DFT results

Within vdW-DF3-opt1, In6GaAs6Sb [No. 8] is found to have a computed occupied-unoccupied gap of 0.000 eV.
Within DD-r2SCANH, lithium-site manganese in cation-ordered rock-salt trilithium niobate (1 in every 12 substituted) is found to have a computed occupied-unoccupied gap of 2.579 eV, a total spin magnetic moment of the cell of 4 μ_B and a largest atomic spin magnetic moment of 4.462 μ_B.